Simulation summary

pristine α-quartz SiO2(0001) reconstructed to close the surface with siloxane bridges, reaction MeOH → OMe* + H* (dissociative adsorption), computational cell spanning 1.44 nm^2 | r²SCAN+rVV10 (remark: the saddle covers only part of the step; the saddle may be that of another motion) | zero-point energy correction to the activation barrier from the adsorbed state 0.03 eV | ΔZPE (separated reactants → transition state) 0.05 eV